DFT results

GGA-PBE gives a sheet of SnBiSbTe4 an E_vac − E_VBM of 5.06 eV.
PBE+D3(BJ) predicts that ordered GaTe₀.₂₅Se₀.₅S₀.₂₅ (space group R3m) (-1.2% biaxial strain in the (0001) plane) has a computed smallest valence-to-conduction band gap at the same k-point of 0.528 eV.
GGA-PBEsol gives rock-salt CaSe (space group Fm-3m) (+1.2% uniaxial strain along [111]) a lattice parameter along the a axis of 5.886 Å, a ρ of 3.877 g/cm^3, a nearest-neighbor distance averaged over all atoms of 2.943 Å, a shortest bond length from Ca to its first coordination sphere of 2.943 Å, a longest Ca bond length in the first coordination shell of 2.943 Å and an average Poisson strain of -0.326 %. Measurements on CaSe (Fm-3m) find a = 5.91 Å (host lattice for dilute Eu2+ doping). Measurements on unstrained CaSe (Fm-3m) find a density of 3.82 g/cm³.
PBE+U gives Cd₃V₂O₇ (space group Cmc2₁) an average volume per atom of 11.9 Å³/atom.